Calculated properties

## Ti5MoSi2 (P-4m2)
HSE06 results
calculated band-gap energy: 0.00 eV

## MgPbCdSnTe4 (P2/m)
SCAN results
mean atomic volume: 30.2 Å³ per atom

## ordered In$_{0.5}$Al$_{0.5}$P$_{0.5}$As$_{0.5}$ (P3m1, trigonal), at p = 3 GPa
r2SCAN results
remark: without LO-TO splitting
highest optical phonon frequency at Γ: 434 cm^-1

## Pd$_{2}$PtSn$_{4}$ (C2/m, monoclinic)
HSE06 results
mean atomic volume: 20.5 Å³ per atom

## HfNi2Si2 (I4/mmm)
MS-B86bl results
mean atomic volume: 13.4 Å³ per atom

## PdAuNiSn (P3m1)
PBEsol results
B$_{0}$: 124 GPa

## Sn2Ge3Si3 (Cmm2)
SG4 results
formation energy from the elements: 0.08 eV atom⁻¹

## Rb$_{2}$ZnCl$_{2}$Br$_{2}$ (I4/mmm, tetragonal)
PBEsol results
average electron effective mass: 0.46 mₑ

## BaPt$_{2}$Zn$_{3}$ (P6/mmm, hexagonal)
r2SCAN results
ρλ along the c-axis: 8.132 10⁻¹⁶ Ω m²

## V$_{2}$SnWS$_{8}$ (Pmm2, orthorhombic)
HISS results
net magnetization: 0.18 μB per atom

## Na$_{2}$MgZrS$_{4}$ (P2/m, monoclinic), constrained to the Na$_{2}$MgZrSe$_{4}$ lattice
r2SCAN results
remark: without LO-TO splitting
highest optical phonon frequency at Γ: 301 cm^-1

## ordered Bi$_{2}$S$_{2.5}$Te$_{0.5}$ (C2/m, monoclinic)
TM results
calculated band-gap energy: 0.73 eV